With rev-vdW-DF2, we obtain for SiCl3N(C(CH3)(NCH3))(CH3) adsorbed on Si-terminated NiSi2(111) (remark: a lower, chelated state may have been missed) a ΔE_ZPE upon adsorption of 0.04 eV, a Bader net charge Q_ads of -0.14 e, a ΔΦ upon adsorption (1 adsorbate per 1.54 nm²) of -1.03 eV and a harmonic ν_max of the adsorbate of 3058 1/cm.
Calculations on a Ga atom (bonded to 4 O; 3.79 Å from the defect) at interstitial H (charge -1; as a hydroxyl; nearest metals Ga at 2.6 Å, In at 2.9 Å, In at 3.0 Å, Ga at 3.8 Å and Zn at 3.8 Å) in amorphous InGaZnO4 of low density (4.75 g/cm³) with r²SCAN (remark: not checked against measurements; a learned potential made the glass; metals trap two of the electrons, and in HSE06 such forms are almost never as stable as charge +1; without the cell's charged background, about 0.2 eV higher per unit of positive charge; with the core hole its sign may differ) yield a ΔE_B(Ga 1s, initial state) with respect to the pristine-film Ga average of 0.25 eV and a change in the atom's initial-state Ga 1s binding energy on introducing the defect of -0.14 eV.
With ωB97X-D3(BJ), we obtain for the gas-phase ligand-exchange reaction AlF3 + SiH2Cl2 → AlHF2 + SiHCl2F a ΔS‡ (298 K, 1 bar, singlet path, vs. separated reactants) of -161.2 J/(mol K) and a ZPE contribution to ΔH‡ relative to the separated reactants on the singlet surface of 5.9 kJ mol⁻¹.
Calculations on one Ti atom filling a single Sc vacancy 2.6 Å beneath the Al/Sc-terminated (111) facet of Al3Sc with BEEF-vdW on rescaled rev-vdW-DF2 geometries (remark: the same calculation in rev-vdW-DF2 missed its lab check on pure metals) yield a substitution energy of Ti for Sc relative to bulk Ti and bulk Sc of 0.21 eV and an energy of the impurity at this site relative to the same kind of site 4.9 Å deep (negative means more stable here) of -0.04 eV.
With PW6B95-D3(BJ)//ωB97X-D3(BJ), we obtain for the reactant complex of the gas-phase abstraction Ru(EtCp)2 + H → Ru(cyclo[C(CH2CH2)CHCHCHCH])(EtCp) + H2 (spin doublet) (remark: not checked against measurements) an enthalpy minus the summed enthalpies of the isolated reactants, all at 298 K of -2.5 kJ mol⁻¹.
Calculations on the reaction OH* + ethanedithiol → C2H5S2* + H2O (ethanedithiol = 1,2-ethanedithiol) on amorphous Al2O3 with 7.2 OH per nm² (1.11 nm² cell, gas at 10 Pa) with transition-state theory on r²SCAN+rVV10 (remark: this method missed its lab check on sticking probabilities; one patch of a glass that a learned potential made; the slab has a lower form) yield a log10 of the net turnover frequency in s⁻¹ at 150 °C, neglecting competing reactions of 2.8, a log10 of the net turnover frequency in s⁻¹ at 250 °C, neglecting competing reactions of 1.8, a log10 of the net turnover frequency in s⁻¹ at 350 °C, neglecting competing reactions of 1.1 and a log10 of the net turnover frequency in s⁻¹ at 450 °C, neglecting competing reactions of 0.7.
With RPBE//rev-vdW-DF2, we obtain for CH3 adsorbed on Mo(110) with an C precoverage of 12.5 nm⁻² (supercell area of 1.12 nm²) (remark: the same calculation in rev-vdW-DF2 missed its lab check on clean surfaces; the surface itself rearranges; the layer rearranges into a lower form than its reference; an adsorbed state may be short-lived; may include a further rebuilding of the surface) a ΔE_ads (negative for stable adsorption) of -2.32 eV and a weakening of adsorption relative to the clean surface (positive if weaker) of -0.27 eV.
With r²SCAN+rVV10, we obtain for a surface Ru atom (bonded to H and 9 Ru; 1.2 Å below the adsorbate-free surface's top heavy atom; one of 2 alike) beside intact adsorbed Ta(NMe2)5 on 0.25 ML O(hcp)/Ru(0001)-(2×2) (at a coverage of 0.99/nm²) a r(Ru-H) of 1.97 Å, a Ru-Ru bond length (min) of 2.57 Å and a maximum Ru–Ru bond length of 2.71 Å.
With rev-vdW-DF2, we obtain for Ir(CH2CHCH2)3/Ir(111) (remark: this method missed its lab check on binding energies) a harmonic Gibbs free energy of adsorption at 10 Pa and 200 °C of -0.02 eV, a harmonic Gibbs free energy of adsorption at 10 Pa and 300 °C of 0.26 eV and a harmonic Gibbs free energy of adsorption at 10 Pa and 400 °C of 0.54 eV.
With transition-state theory on optB88-vdW//r²SCAN+rVV10, we obtain for the reaction O-H* + Ru(tmm)(CO)3 → O-Ru(CO)3(tmm·H)* (Ru(tmm)(CO)3 = tricarbonyl(trimethylenemethane)ruthenium) at a full inhibitor layer of butanethiol (bound by BuSH + OH* → C4H9S* + H2O; 5.6 per nm²), less one molecule per cell, on Cu2O(100) surface bearing 5.6 bridging OH groups per nm², representing the native oxide of copper (surface cell area 1.43 nm², p = 10 Pa) (remark: not checked against measurements; from a constrained structure, not a true saddle; with estimated vibrations) a log10 of the forward rate constant from the adsorbed state (s⁻¹) at 250 °C of -32.7.
With transition-state theory on rev-vdW-DF2//r²SCAN+rVV10, we obtain for the reaction O-H* + Hf(OiPr)4 → O-Hf(OiPr)3* + iPrOH (Hf(OiPr)4 = tetraisopropoxohafnium) at a full inhibitor layer of acetic acid (bound by AcOH + OH* → C2H3O2* + H2O; 3.4 per nm²), less one molecule per cell, on amorphous SiO2 with 4.1 OH per nm² (1.45 nm² cell, gas at 10 Pa) (remark: not checked against measurements; one patch of a glass that a learned potential made; the separated products may be too high; the slab has a lower form; with estimated vibrations) an Arrhenius-form activation energy for release of the gaseous product from the surface at 250 °C of 0.70 eV and a log10(k_des/s⁻¹) of the gaseous product at 250 °C of 10.8.
Calculations on the gas-phase ion-pair formation e⁻ + ZrH3(SH) → ZrH3⁺ + SH⁻ + e⁻ with B2GP-PLYP-D3(BJ)//ωB97X-D3(BJ) (remark: not checked against measurements) yield a thermodynamic threshold (T = 0 K) of 9.33 eV.
Calculations on RuO4 on clean Ge(100)-p(2×2) with buckled dimers (non-dissociative adsorption, θ = 0.78 nm⁻²) with r²SCAN+rVV10 yield a sum of the net atomic Bader charges over the adsorbate of -1.84 e, a vacuum level shift ΔE_vac due to adsorption of 0.59 eV and an absolute value of the Hirshfeld magnetic moment on the adsorbate of 0.97 μ_B.
With r²SCAN+rVV10//rev-vdW-DF2, we obtain for Ti(CH3)Cl3* → TiCl3* + CH3* on Si-terminated C54-TiSi2(111) (remark: this method puts whole depositions too far uphill) a reaction energy E_rxn, non-interacting separate adsorbates of -0.34 eV.
With HSE06 on r²SCAN geometries, we obtain for Si (Fd-3m) with N on 1.85% of the Si sites (9.2×10²⁰ cm⁻³) (periodic array of neutral dopants, at the undoped r2SCAN lattice, site symmetry 3m, no spin-orbit coupling) (remark: not checked against measurements; another form is close in energy, and other methods may prefer it) a calculated mean energy of the in-gap dopant band (majority spin, VBM = 0) of 0.09 eV, a calculated bottom of the majority-spin impurity band in the band gap, measured from the valence band maximum of -0.07 eV, a calculated upper edge of the majority-spin impurity band in the gap, measured from the valence band maximum of 0.25 eV, an occupancy of the majority-spin in-gap impurity band of 100 %, a N-projected weight of the in-gap impurity band (majority spin) of 12 % and a contribution from the neighbours of N to the impurity band in the band gap (majority spin) of 37 %.
Calculations on AlH2(N(CH3)3) surface species on Al-terminated RuAl(100) with rev-vdW-DF2 yield a shortest Al-Ru distance (adsorbate Al, surface Ru) of 2.47 Å, a shortest Al(adsorbate)–Al(surface) bond length of 2.56 Å, a shortest H-Al distance (adsorbate H, surface Al) of 1.87 Å, an Al–N bond distance in the adsorbate of 2.07 Å, a C–N bond distance in the adsorbate of 1.49 Å and an Al–H bond distance in the adsorbate of 1.73 Å.
With r²SCAN+rVV10, we obtain for Yb-doped wurtzite GaN with Yb on 16.7% of cation sites (no applied stress, one quasirandom Ga40Yb8N48 supercell, lowest-energy route found for polarity inversion of 48 f.u., path unconstrained) (remark: not checked against measurements) a ΔE_sw (switching barrier) of 97.5 meV per formula unit.
Calculations on anatase TiO2 co-doped with 2 In and 2 Ta on Ti sites per 8 formula units (most favorable arrangement found, no external stress) with r²SCAN+rVV10 (remark: this method missed its lab check; these methods wrongly put other TiO2 phases below rutile) yield a ΔE_tot w.r.t. the rutile-type phase of 47.6 meV per formula unit.
Calculations on a ferroelectric Pca2_1 Hf0.5Zr0.5O2(001) film sandwiched between Mo(110) electrodes under short-circuit conditions (8 cation planes thick, ordered alloy, bcc Mo strained to fit the film, abrupt single-domain model, polarization counted from cubic fluorite, with 1/2 O removed and 1/2 F added for each outermost cation at its top interface, polarized toward the top interface) with RPBE on r²SCAN+rVV10 geometries (remark: not checked against measurements) yield an out-of-plane electric field in the film (negative when opposite to the polarization) of -0.8 MV/cm.
With r²SCAN+rVV10, we obtain for a free-standing (011) film of 8 cation layers cut from monoclinic (P21/c) ZrO2 (in-plane lattice relaxed, with areas as cut, bare) (remark: not checked against measurements) a mean d(M–O_2c) at the surface of 1.98 Å, a mean Bader charge q_B of μ_2-O at the surface of -1.21 e, a mean d(M–O_3c) at the surface of 2.14 Å and a mean Bader charge q_B of μ_3-O at the surface of -1.33 e.
Calculations on O2 adsorbed on bare NiAl(110) (coverage 1.08 per nm², reacted: split into 2 × O (on Al and Ni), 1 O-O bond opened) with r²SCAN+rVV10 yield a net Bader charge on the adsorbate's original atoms of -3.15 e, an adsorbate-induced work-function shift, Δφ of 0.13 eV and an absolute value of the Hirshfeld magnetic moment on the adsorbate of 0.00 μ_B.
With ωB97M-V/SMD//B3LYP-D4, we obtain for the HF-assisted Si(NH2)3-NHSiH3 + H2O reaction (aqueous Si–N cleavage, silicon nitride cluster model) (3 extra explicit H2O, [etchant] = 1 M, associative pathway) (remark: this method missed its lab check; in ωB97M-V/SMD it lies below a neighboring minimum, so is no barrier from that side) a Gibbs free energy of TS2 (2 H transfers) relative to the separated reactants at 25 °C of 15.3 kJ mol⁻¹.
With LDA, we obtain for t-ZrO2:Ga (P42/nmc) with 6.25% Ga on the cation sublattice and 1.56% charge-compensating V_O on the O sublattice (polar-phase (111) in-plane lattice, ε_∥ = -3%, this phase in its lowest-energy epitaxial orientation, single quasirandom Zr30Ga2O63 supercell) (remark: not checked against measurements) a shortest axis of the pseudocubic unit cell of 5.004 Å, a middle pseudocubic lattice parameter of 5.014 Å and a long-axis lattice parameter of the pseudocubic cell of 5.131 Å.
With HSE06 + transition-state theory with r²SCAN prefactors, we obtain for interstitial molecular H2 in amorphous indium gallium oxide (In:Ga = 2:1) (sites beside voids, averaged) (remark: a learned potential made the glass; not checked against measurements) a log10 of the lowest-barrier hop rate per second, H2 → H on metal + hydroxyl, charge 0, 100 °C of 3.9, a log10 of the lowest-barrier hop rate per second, H2 → H on metal + hydroxyl, charge 0, 250 °C of 6.3 and a log10 of the lowest-barrier hop rate per second, H2 → H on metal + hydroxyl, charge 0, 400 °C of 7.6.
Calculations on the gas-phase protolysis Ru(CH3)Cp(CO)2 + HI → RuCpI(CO)2 + CH4 with ωB97X-D3(BJ) yield a molar reaction entropy Δ_rS at T = 298 K and p = 1 bar of -6.8 J/(mol K) and a ZPE correction to ΔH_rxn of 8.7 kJ mol⁻¹.
Calculations on off-center Cl on Hf's site in Al3Hf (I4/mmm) (D022 structure) with r²SCAN + defect scattering theory (remark: not checked against measurements) yield a Δρ_0,avg/c in the dilute limit of 43.3 μΩ cm per at.%, a dρ_0,a/dc (c → 0) of 40.2 μΩ cm per at.% and a c-axis residual resistivity per atomic percent in the dilute limit of 49.4 μΩ cm per at.%.
With HSE06, we obtain for the F-C pair (F_i–C_O) in m-hafnia (charge 0, spin 1/2, on the O site with 3 Hf at a mean 2.08 Å, about C1 symmetry, nucleus: O with 4 Hf at 2.11 to 2.26 Å, 2.95 Å from the atom with the most spin) (remark: a lower, rearranged state exists) a ¹⁷O A-tensor eigenvalue of smallest magnitude of -8.81 MHz, a principal component of A(¹⁷O) with the second-largest magnitude of -8.84 MHz, an oxygen-17 hyperfine interaction tensor eigenvalue farthest from zero of -16.7 MHz and a core spin-polarisation contribution to A_iso(¹⁷O) of 1.82 MHz.
Calculations on substitutional Ag on the Ga site (Ag_Ga) in monoclinic gallium(III) oxide (Ga site with O coordination number 6 and average bond distance 2.00 Å, supercell moment 1 μB for charge -1, 0 μB for charge -2) with r²SCAN + one-dimensional multiphonon theory with HSE06 coupling (remark: depends on where the coupling is taken; such values missed their lab check badly, and real capture can be far faster) yield a direct MPE electron capture cross section at room temperature (initial charge -1) of 2.3e-19 cm².
With a mean-field microkinetic model on rev-vdW-DF2 (worse than guessing on published processes), we obtain for the Mo3Si film grown by thermal ALD from sequential MoF5 and SiH3CH3 exposures, in that order, on Si-terminated Mo3Si(110) (doses: 10 Pa for 2 s then 100 Pa for 10 s, with 5 s purges) (remark: this model missed its lab check; growth from the precursor alone may be false; saturation is unsure, as dense layers rebuild the surface; by-products leave only because the model's crowding weakens their binding; self-limited growth, off the film's composition, with solid C favoured; not yet steady; the outcome rests on a by-product's vapour pressure, which is very unsure) a net Mo deposition per ALD cycle at 100 °C of 0.21 atoms/nm² and a net Si deposition per ALD cycle at 100 °C of 0.00 atoms/nm².
Calculations on gaseous WCpH2 (name: (cyclopentadienyl)dihydridotungsten) with ωB97M-V without VV10//ωB97X-D3(BJ) (remark: a ground state's spin is unsure) yield a magnitude of the dipole moment of 3.99 D.
Calculations on the decomposition of adsorbed CH2NH to adsorbed CHNH and adsorbed H on the silicon-terminated (10-11) face of hexagonal MoSi2 with rev-vdW-DF2 (remark: this method missed its lab check) yield an activation energy from the adsorbed reactant of 0.99 eV and an E_TS − E(gas-phase reactant) of -1.14 eV.
With HSE06//r²SCAN+rVV10, we obtain for the reaction HF(g) → HF(surface, split or whole) on 4H-SiC(0001), with one H on each top Si atom, after adsorbing 6.1 HF per nm² (0.98 nm² supercell) (remark: r2SCAN+rVV10 missed its lab check on metals; a rebuilt layer, which a real surface needn't reach; on the hexagonally stacked one of this polytype's two terraces) an average reaction energy from zero to this coverage of -0.76 eV and an average ΔE of reaction over the coverage range from 4.1 per nm² to the present coverage of -0.55 eV.